When GaAl4PN4 (P1) is calculated with r2SCAN, the average distance d_avg from N to the 4 nearest atoms is 1.936 angstrom.

When Sr9PN5 (Cm) is calculated with HSE06, the average distance d_avg from N to the 4 nearest atoms is 2.609 angstrom and the average distance d_avg from P to the 4 nearest atoms is 2.953 angstrom.